Calculated properties

- tetragonal Ra2CuSeO6 [I4/mmm]: HSE06 net magnetic moment 0.00 μB/atom
- reidite (ZrSiO4) [I41/a]: AFQMC on cohesion (against r2SCAN) correction by AFQMC to the cohesive energy 0.07 eV per atom
- orthorhombic CaSi6N8 [Imm2]: r²SCAN density 3.03 g/cm³, energy above competing phases 43 meV/atom, cohesive energy 5.82 eV/atom
- monoclinic ZnAu2(CN)4 [C2/c]: HSE06 calculated least direct gap 3.26 eV
- (011)-oriented triclinic As16S17 surface [P1]: r2SCAN+rVV10 surface energy 0.15 J/m2
- (011)-oriented orthorhombic Hf3Cr2Ga6 surface [Pmmn]: r²SCAN surface energy 1.55 J/m2
- Li3V2Sb4 [P63/mmc], (10-10) surface: PBEsol work function 2.99 eV
- Al11O15N [P1], (001) surface: r²SCAN surface energy 1.58 J/m2
- tetragonal Fe3Ir4 [I4/mmm]: r²SCAN formation energy -0.04 eV/atom
- cubic In3GaAs4 [P-43m]: r2SCAN+rVV10 density 5.16 g/cm³, energy above competing phases 287 meV/atom, cohesive energy 3.00 eV/atom, states at Fermi level 0.04 per eV per atom
- orthorhombic MnB4 [Pnnm]: r²SCAN largest atomic moment 0.74 μB, magnetisation 0.00 T, size of the spin polarisation at Fermi level 0.00 %, lead of parallel spins over the best other order -15 meV per magnetic atom
- (100)-oriented tetragonal SrLa2Te4 surface [I-42d]: r²SCAN surface energy 0.50 J/m2
- (111)-oriented monoclinic Sr2NdRuO6 surface [Pc]: r²SCAN surface energy 1.06 J/m2
- AlSe [R3m]: r2SCAN+rVV10 volume 25.0 Å³/atom
- Mg6MnO8 [Fm-3m], (210) surface: r²SCAN surface energy 1.86 J/m2
- tetragonal Li2BaP2 [I4/mmm]: HSE06 calculated band gap 0.78 eV